Computed values

Calculations on a single Nb adatom at a close-packed step of Pt(100) with RPBE (remark: the same calculation in r2SCAN+rVV10 missed its lab check on barriers; the adatom is metastable, as it's lower once it enters or rearranges the surface) yield an upper-terrace diffusion barrier (hopping) of 1.725 eV, an energy barrier for hops parallel to the step, at its lower edge of 0.962 eV, a step-descent barrier by hopping, from the upper step edge of 1.954 eV, an additional step-edge barrier for hopping down, taken as descent saddle energy minus terrace saddle energy of 0.507 eV, an E_a for step descent by exchange (initial state at the upper step edge) of 0.137 eV and an additional step-edge barrier for exchange descent, taken as descent saddle energy minus terrace saddle energy of -1.310 eV.

Calculations on a single Hf adatom at a B step (with a triangular microfacet) of Ag(111) with DFT (PBEsol) (remark: the same calculation in r2SCAN+rVV10 missed its lab check on barriers; the adatom is metastable, as it's lower once it enters or rearranges the surface) yield an upper-terrace diffusion barrier (hopping) of 0.025 eV, an energy barrier for hops parallel to the step, at its lower edge of 0.350 eV, a step-descent barrier by hopping, from the upper step edge of 0.941 eV, an additional step-edge barrier for hopping down, taken as descent saddle energy minus terrace saddle energy of 0.916 eV, an E_a for step descent by exchange (initial state at the upper step edge) of 0.046 eV and an additional step-edge barrier for exchange descent, taken as descent saddle energy minus terrace saddle energy of 0.021 eV.

Calculations on a single Ru atom adsorbed at an A-type, square-microfaceted step of Hf(0001) with RPBE (remark: the same calculation in r2SCAN+rVV10 missed its lab check on barriers; the slab's magnetism may be an artefact) yield an upper-terrace diffusion barrier (hopping) of 0.322 eV, an energy barrier for hops parallel to the step, at its lower edge of 0.865 eV, an E_a for step descent by exchange (initial state at the upper step edge) of 0.636 eV and an additional step-edge barrier for exchange descent, taken as descent saddle energy minus terrace saddle energy of 0.143 eV.